monoclinic HfO2 in P21/c, titanium interstitial defect, total magnetic moment 1 μB for q = +1 and 0 μB for q = 0
functional: hybrid DFT (HSE06)
remark: the spin is unsure; such energies were too low in their lab check
vertical optical ionization energy, electron to the conduction band, initial charge state 0: 1.59 eV

low quartz (O2Si), germanium substitutional on silicon, total magnetic moment 0 μB for q = 0 and 1 μB for q = -1
functional: DD-r2SCAN
remark: the same atoms are lower as another defect; such values missed their lab check
vertical optical ionization energy, electron to the conduction band, initial charge state -1: 4.50 eV
vertical transition energy for radiative hole capture, initial charge state -1: 6.08 eV

β-N4Si3 in P63/m, native silicon interstitial, total magnetic moment 0 μB for q = -2 and 1 μB for q = -3
functional: DFT (r2SCAN)
remark: a lower electronic state was found; such energies were too low in their lab check
vertical optical ionization energy, electron to the conduction band, initial charge state -3: 2.12 eV
vertical transition energy for radiative hole capture, initial charge state -3: 2.87 eV

wurtzite AlN in P63mc, interstitial H, net spin 0 μB at charge +1 and 1 μB at charge 0, in a metastable form at charge 0
functional: HISS
remark: one charge is never the lowest (negative U); such values missed their lab check
vertical optical ionization energy, electron to the conduction band, initial charge state 0: 2.93 eV
vertical transition energy for radiative hole capture, initial charge state 0: 3.69 eV

beta-Ga2O3, tellurium substitutional on oxygen, O sublattice position coordinated by 3 Ga atoms, mean separation 1.91 Å, total spin magnetization 0 μB (charge state +6), 1 μB (charge state +5), metastable state of the +6 defect
functional: DFT (r2SCAN)
remark: it has rearranged away from the named sites; the same atoms are lower as another defect; one charge is never the lowest (negative U); an unsure charge correction; the host also self-traps holes; such energies were too low in their lab check
vertical photoionisation energy for hole release from charge state +6: 2.05 eV

zincblende AsGa in F-43m, vanadium substitutional on gallium, total magnetic moment 2 μB for q = 0 and 3 μB for q = -1
functional: DD-r2SCAN
remark: such values missed their lab check
vertical optical ionization energy, electron to the conduction band, initial charge state -1: 0.30 eV
vertical transition energy for radiative hole capture, initial charge state -1: 1.05 eV

InGaZnO4 in P2/m, W on In's site, with its cations ordered, on the In site with 6 O neighbours at a mean 2.19 Å, net spin 1 μB at charge +2 and 2 μB at charge +1
functional: hybrid DFT (HSE06)
remark: such energies were too low in their lab check
vertical optical ionization energy, electron to the conduction band, initial charge state +1: 1.34 eV
vertical transition energy for radiative hole capture, initial charge state +1: 1.68 eV

HfO4Si in I41/amd, oxygen vacancy, total magnetic moment 0 μB for q = -2 and 1 μB for q = -3
functional: HISS
remark: the spin is unsure; a lower electronic state was found; such values missed their lab check
vertical optical ionization energy, electron to the conduction band, initial charge state -3: 1.65 eV
vertical transition energy for radiative hole capture, initial charge state -3: 6.56 eV

wurtzite GaN in P63mc, tungsten interstitial defect, total spin moment of 2 μB in the +2 charge state and 1 μB in the +1 charge state, with a metastable structure in the +1 charge state
functional: hybrid DFT (HSE06)
remark: such energies were too low in their lab check
vertical optical ionization energy, electron to the conduction band, initial charge state +1: 0.97 eV
vertical transition energy for radiative hole capture, initial charge state +1: 2.25 eV

zinc-blende InP in F-43m, vacancy of P, net spin 1 μB at charge 0 and 0 μB at charge -1
functional: hybrid DFT (HSE06)
remark: one charge is never the lowest (negative U); such energies were too low in their lab check
vertical optical ionization energy, electron to the conduction band, initial charge state -1: 0.77 eV
vertical transition energy for radiative hole capture, initial charge state -1: 0.58 eV

Ge-I, osmium at a substitutional site, total magnetic moment 0 μB for q = 0 and 1 μB for q = -1
functional: hybrid DFT (HSE06)
remark: such energies were too low in their lab check
vertical optical ionization energy, electron to the conduction band, initial charge state -1: 0.12 eV
vertical transition energy for radiative hole capture, initial charge state -1: 0.67 eV

Si-I, indium at a substitutional site complexed with gold at a substitutional site, total magnetic moment 1 μB for q = -1 and 0 μB for q = -2
functional: DD-r2SCAN
remark: such values missed their lab check
vertical optical ionization energy, electron to the conduction band, initial charge state -2: 0.18 eV
vertical transition energy for radiative hole capture, initial charge state -2: 0.96 eV

m-O2Zr, rhenium substitutional on zirconium, total spin moment of 2 μB in the -1 charge state and 1 μB in the -2 charge state, with a metastable structure in the -1 charge state
functional: DFT (r2SCAN)
remark: one charge is never the lowest (negative U); the spin is unsure; such energies were too low in their lab check
vertical optical ionization energy, electron to the conduction band, initial charge state -2: 1.04 eV

alpha-Al2O3, ruthenium interstitial defect, total magnetic moment 1 μB for q = -1 and 0 μB for q = -2
functional: DFT (r2SCAN)
remark: one charge is never the lowest (negative U); such energies were too low in their lab check
vertical optical ionization energy, electron to the conduction band, initial charge state -2: 3.12 eV
vertical transition energy for radiative hole capture, initial charge state -2: 4.03 eV

4H-SiC in P63mc, interstitial Pt, net spin 1 μB at charge -1 and 0 μB at charge -2
functional: hybrid DFT (HSE06)
remark: such energies were too low in their lab check
vertical optical ionization energy, electron to the conduction band, initial charge state -2: 0.67 eV
vertical transition energy for radiative hole capture, initial charge state -2: 2.47 eV

bixbyite In2O3 in Ia-3, Be on In's site, on the In site with 6 O neighbours at a mean 2.19 Å, net spin 2 μB at charge +1 and 1 μB at charge 0
functional: hybrid DFT (HSE06)
remark: the same atoms are lower as another defect; the host also self-traps holes; such energies were too low in their lab check
vertical photoionisation energy for hole release from charge state +1: 1.98 eV

ordered Hf0.5Zr0.5O2 in Pc, yttrium substitutional on hafnium, total magnetic moment 1 μB for q = 0 and 0 μB for q = -1
functional: DD-r2SCAN
remark: the same atoms are lower as another defect; the host also self-traps holes; such values missed their lab check
vertical photoionisation energy for hole release from charge state 0: 2.34 eV